DFT results

Q: What does transition-state theory on rev-vdW-DF2//r2SCAN+rVV10 (no better than guessing on published processes) give for the initial uptake of bis(1-dimethylamino-2-propoxo)copper with no inhibitor on bare TiN(100) versus amorphous SiO2 with 4.1 OH per nm² (precursor at 10 Pa) (remark: this method missed its lab check on sticking probabilities; first steps on ideal surfaces, not a film's selectivity; one patch of a glass that a learned potential made; the slab has a lower form; this approach missed its lab check on selectivity; uptake on TiN(100) may be too high)?
A: The orders of magnitude in uptake-rate ratio, TiN(100) over SiO₂, at 150 °C is 0.0, the orders of magnitude in uptake-rate ratio, TiN(100) over SiO₂, at 250 °C is 0.0 and the orders of magnitude in uptake-rate ratio, TiN(100) over SiO₂, at 350 °C is 0.0.